Simulation summary

## Ca2Si3S [R-3m], element: S
r2SCAN results
S EFG Vzz: 1.55 10²¹ V/m²
EFG asymmetry parameter η at S: 0.00
quadrupole coupling of ³³S: 2.61 MHz
quadrupole resonance frequency of ³³S: 1.30 MHz